Computed values

compound; space group; system; functional; remark; result
ordered Ga₀.₆Al₀.₄As; Cm; Sn substituting for Ga (site 2 of 2), 1 out of 9; r2SCAN meta-GGA; -; "a-axis lattice constant 6.990 Å; lattice parameter b 20.23 Å; lattice constant c 4.043 Å; doped-site bond distance d_avg, averaged over the 4 nearest neighbours 2.659 Å; relative variation of the volume per atom 2.659 %"
PtHf₁₀Sb₅; C2; neutral H interstitial, 32-atom host supercell; r2SCAN meta-GGA; -; electronic DOS in a window of about ±0.4 eV centered on the Fermi energy 0.549 states/eV per atom
NiWO4; P2/c; Al substituting for W, 25% Al; LDA+U; not the ground state; "total spin moment m_s of the cell 5 μ_B; highest spin moment of any atom 1.716 μ_B"
Sn7Si5; Pm; Mn substituting for Si (site 4 of 5), 1 in 10; r2SCAN meta-GGA; doubtful: the moment doesn't fit the electron count, so bands are partly filled on this k-mesh; calculated energy separation between the highest filled and lowest empty states 0.000 eV